DFT results

| formula | symmetry | system | functional | remark | result |
|---|---|---|---|---|---|
| alpha-alumina | - | Al-site Si (Si_Al), total magnetic moment 1 μB for q = -2 and 0 μB for q = -3 | r2SCAN meta-GGA | one vibration describes it poorly; one charge would lose its carrier to a band; from an extrapolated curve; such values missed their lab check | Huang–Rhys S of the final charge state -3 after a vertical transition at the geometry of charge state -2 33 |
| wurtzite aluminum nitride | P6₃mc | N-site O (O_N), total magnetic moment 1 μB for q = 0 and 0 μB for q = -1 | DD-r2SCAN | one charge is never the lowest (negative U); one vibration describes it poorly; such values missed their lab check | Huang–Rhys S of the final charge state 0 after a vertical transition at the geometry of charge state -1 38; 1D effective phonon energy ħΩ, charge 0, 0/-1 CCD 38 meV; Huang–Rhys S of the final charge state -1 after a vertical transition at the geometry of charge state 0 33; 1D effective phonon energy ħΩ, charge -1, 0/-1 CCD 39 meV; spectral width of the emission at T = 0 K (h⁺ capture, initial q = -1) 0.57 eV |
| cubic calcium fluoride | - | F interstitial (Fᵢ), total magnetic moment 0 μB for q = +1 and 1 μB for q = 0 | HSE06 hybrid DFT | the spin is unsure; may be a broken-symmetry spin state; one vibration describes it poorly; such values missed their lab check | Huang–Rhys S of the final charge state +1 after a vertical transition at the geometry of charge state 0 49; 1D effective phonon energy ħΩ, charge +1, +1/0 CCD 24 meV; Huang–Rhys S of the final charge state 0 after a vertical transition at the geometry of charge state +1 99; 1D effective phonon energy ħΩ, charge 0, +1/0 CCD 25 meV; emission bandwidth at 0 K for electron capture by a center of charge +1 0.52 eV |
| β-gallium oxide | C2/m | Ga-site Au (Au_Ga), Ga site type: 6 × O at mean 2.00 Å, spin polarization 1 μB at q = -1 and 0 μB at q = -2 | r2SCAN meta-GGA | it has rearranged away from the named sites; one vibration describes it poorly; from an extrapolated curve; such values missed their lab check | Huang–Rhys S of the final charge state -2 after a vertical transition at the geometry of charge state -1 110 |
| wurtzite zinc oxide | - | O-site P (P_O), total magnetic moment 0 μB for q = +7 and 1 μB for q = +6 | r2SCAN meta-GGA | it has rearranged away from the named sites; the same atoms are lower as another defect; an unsure charge correction; one vibration describes it poorly; one charge would lose its carrier to a band; such values missed their lab check | Huang–Rhys S of the final charge state +7 after a vertical transition at the geometry of charge state +6 57; 1D effective phonon energy ħΩ, charge +7, +7/+6 CCD 16 meV; 1D effective phonon energy ħΩ, charge +6, +7/+6 CCD 22 meV |
| IGZO (InGaZnO₄) | P2/m | F–F complex (Fᵢ–Fᵢ), no cation disorder, net spin moment 0 μB in charge state 0 and 1 μB in charge state -1, charge state 0 being a metastable configuration | DD-r2SCAN | a lower electronic state was found; it has rearranged away from the named sites; one charge is never the lowest (negative U); one vibration describes it poorly; from an extrapolated curve; such values missed their lab check | Huang–Rhys S of the final charge state -1 after a vertical transition at the geometry of charge state 0 130 |
| α-quartz SiO2 | P3221 | F on O's site next to a vacancy of O, net spin 1 μB at charge 0 and 0 μB at charge -1, in a metastable form at charge 0 | HISS | it has rearranged away from the named sites; one vibration describes it poorly; such values missed their lab check | Huang–Rhys S of the final charge state 0 after a vertical transition at the geometry of charge state -1 110; 1D effective phonon energy ħΩ, charge 0, 0/-1 CCD 22 meV; Huang–Rhys S of the final charge state -1 after a vertical transition at the geometry of charge state 0 92; 1D effective phonon energy ħΩ, charge -1, 0/-1 CCD 36 meV; spectral width of the emission at T = 0 K (h⁺ capture, initial q = -1) 0.67 eV |
| wurtzite gallium nitride | - | H–Sn complex (Hᵢ–Sn_Ga), overall spin moment 0 μB when the defect charge is +2, 1 μB when it is +1, metastable arrangement when it is +2 | r2SCAN meta-GGA | one charge is never the lowest (negative U); the pair isn't bound at some charges; one vibration describes it poorly; from an extrapolated curve; such values missed their lab check | Huang–Rhys S of the final charge state +1 after a vertical transition at the geometry of charge state +2 31 |
| monoclinic hafnium oxide | P2₁/c | vacancy–N complex (V_O–N_O), at O sites with 3 Hf neighbors (average 2.08 Å) and 3 Hf neighbors (average 2.08 Å), spin moment 0 μB in the +3 charge state and 1 μB in the +2 charge state, with the +3 charge state in a metastable structure | HSE06 hybrid DFT | a lower electronic state was found; one charge is never the lowest (negative U); one vibration describes it poorly; such values missed their lab check | Huang–Rhys S of the final charge state +3 after a vertical transition at the geometry of charge state +2 34; 1D effective phonon energy ħΩ, charge +3, +3/+2 CCD 61 meV; Huang–Rhys S of the final charge state +2 after a vertical transition at the geometry of charge state +3 96; 1D effective phonon energy ħΩ, charge +2, +3/+2 CCD 36 meV |
| zinc-blende ZnSe | F-43m | vacancy of Se, net spin 1 μB at charge +1 and 0 μB at charge 0 | DD-r2SCAN | one charge is never the lowest (negative U); one vibration describes it poorly; from an extrapolated curve; such values missed their lab check | Huang–Rhys S of the final charge state +1 after a vertical transition at the geometry of charge state 0 160 |
| ordered Hf₀.₅Zr₀.₅O₂ | Pc | H–Mg complex (Hᵢ–Mg_Hf), total magnetic moment 1 μB for q = -2 and 0 μB for q = -3 | HSE06 hybrid DFT | one charge is never the lowest (negative U); the pair isn't bound at some charges; one vibration describes it poorly; such values missed their lab check | Huang–Rhys S of the final charge state -2 after a vertical transition at the geometry of charge state -3 28; 1D effective phonon energy ħΩ, charge -2, -2/-3 CCD 85 meV; 1D effective phonon energy ħΩ, charge -3, -2/-3 CCD 44 meV |
| diamond cubic silicon | - | C–B complex (Cᵢ–B_Si), total magnetic moment 0 μB for q = +1 and 1 μB for q = 0 | HISS | one vibration describes it poorly; from an extrapolated curve; such values missed their lab check | Huang–Rhys S of the final charge state 0 after a vertical transition at the geometry of charge state +1 39 |